First-principles data

compound; system; functional; electron work function [eV]
YScAuAg; (110) film, about 10 Å thick; DFT-PBEsol; 3.43